With r2SCAN+U+rVV10, we obtain for CrS2O8Br [No. 12] a 2p-projected electron count per O site in the occupied bands of 4.8 and an occupied O 2p band center relative to the Fermi level of -3.62 eV. With r2SCAN, we obtain for MnLaC [No. 2] an average Bader charge of La of 1.31 e, an average Bader charge of Mn of 0.36 e and an average Bader charge of C of -1.66 e. Calculations on MnZnMg14O16 [No. 123] with HSE06 yield a calculated Eg of 3.9 eV. Calculations on Sc5Sb4As [I4/mmm] with r2SCAN yield a D(EF) with spin-orbit interaction of 0.13 per eV per atom. Calculations on HgSrF5 [No. 15] with r2SCAN yield an electron band mass of 10.00 m_0. Calculations on Bi2ZnO4 [P42/mbc] with r2SCAN yield an electric field gradient Vzz at Bi of -63.8 ×10²¹ V/m², an EFG asymmetry parameter η at the Bi site of 0.02, a modulus of the bismuth nuclear quadrupole coupling e²Qq/h of 651 MHz, a highest Bi NQR frequency of 109 MHz, an electric field gradient Vzz at Zn of -1.55 ×10²¹ V/m² and an EFG asymmetry parameter η at the Zn site of 0.71. With r2SCAN, we obtain for Ba2Pt2Au [C2/c] an average Bader charge of Ba of 1.27 e, an average Bader charge of Pt of -0.92 e and an average Bader charge of Au of -0.68 e. Calculations on ZnRu2Si [No. 63] with r2SCAN yield a bulk elastic modulus of 210 GPa.